Computed values

## RhNi2Mg3 (P4/mmm)
r²SCAN results
electronic density of states near the Fermi level (within about 0.2 eV): 0.366 states/eV per atom